With r²SCAN+rVV10, we obtain for C12H12NaO12Tb in C2221 a conduction-band effective mass of 3.50 m₀.

With r2SCAN, we obtain for Mg3Si9B36C in R3m a conduction-band effective mass of 0.43 m₀.

With r²SCAN+rVV10, we obtain for AuLaS2SeSr in Cmcm a conduction-band effective mass of 0.37 m₀.

Calculations on CuF3 in R-3c with r2SCAN yield a conduction-band effective mass of 4.10 m₀.

With r²SCAN+rVV10, we obtain for Sr2CdSbP in Cmc21 a conduction-band effective mass of 0.19 m₀.

Calculations on P2Sr2Zn in Cmc21 with r²SCAN+rVV10 yield a conduction-band effective mass of 0.37 m₀.

Calculations on LiCaIrH6 in F-43m with r2SCAN yield a conduction-band effective mass of 0.52 m₀.

With r²SCAN+rVV10, we obtain for CsI4Na3 in Cmmm a conduction-band effective mass of 0.33 m₀.

With r2SCAN, we obtain for NpO6RbTa in Imma a conduction-band effective mass of 3.80 m₀.

With r²SCAN+rVV10, we obtain for I2RbTl in R-3m a conduction-band effective mass of 0.45 m₀.

With r²SCAN+rVV10, we obtain for IrPdSe6 in P-1 a conduction-band effective mass of 2.30 m₀.

Calculations on Ba2MoNdO6 in C2/m with r²SCAN+U yield a conduction-band effective mass of 1.00 m₀.

Calculations on C11H13NO3S in P-1 with r²SCAN+rVV10 yield a conduction-band effective mass of 8.50 m₀.

Calculations on O7Rb2Ru2Sr in I4/mmm with r2SCAN yield a conduction-band effective mass of 0.26 m₀.

Calculations on AsPbRb in P3m1 with r²SCAN+rVV10 yield a conduction-band effective mass of 0.29 m₀.

Calculations on IrNb3O24P6 in R3 with r2SCAN yield a conduction-band effective mass of 7.10 m₀.

With r²SCAN+U, we obtain for CoMgO3 in Pnma a conduction-band effective mass of 1.10 m₀.

With r2SCAN, we obtain for As2NaO7Yb in C2 a conduction-band effective mass of 38.00 m₀.

With r2SCAN, we obtain for barium digermanide in P4332 a conduction-band effective mass of 0.58 m₀.

With r2SCAN, we obtain for RbOsO4F in C2/m a conduction-band effective mass of 29.00 m₀.

With r2SCAN, we obtain for Bi4O11Ta2 in P-1 a conduction-band effective mass of 2.60 m₀.

Calculations on CoPt(NH3)4(C2O4)2·4H2O in I222 with r²SCAN+U+rVV10 yield a conduction-band effective mass of 27.00 m₀.

Calculations on MnNa2Np2S6 in C2/m with r2SCAN yield a conduction-band effective mass of 30.00 m₀.

Calculations on C12H9Cl4NO2 in P-1 with r²SCAN+rVV10 yield a conduction-band effective mass of 24.00 m₀.

Calculations on Cl5H4K in I41/a with r2SCAN yield a conduction-band effective mass of 0.51 m₀.

With r2SCAN, we obtain for F6Rb2Te in I4/m a conduction-band effective mass of 2.70 m₀.

Calculations on zircon-type neodymium chromate(V) with r²SCAN+U yield a conduction-band effective mass of 4.40 m₀.

With r²SCAN+U+rVV10, we obtain for Hg3MnBr8 in R-3m a conduction-band effective mass of 0.30 m₀.

With r²SCAN+U, we obtain for AlMoO8Sr4 in Cmmm a conduction-band effective mass of 1.30 m₀.

Calculations on C9H12N4O in P-1 with r²SCAN+rVV10 yield a conduction-band effective mass of 2.80 m₀.

Calculations on C7H15N3O5 in P21 with r²SCAN+rVV10 yield a conduction-band effective mass of 8.90 m₀.

With r²SCAN+rVV10, we obtain for RbLiUTe3 in Cmcm a conduction-band effective mass of 5.30 m₀.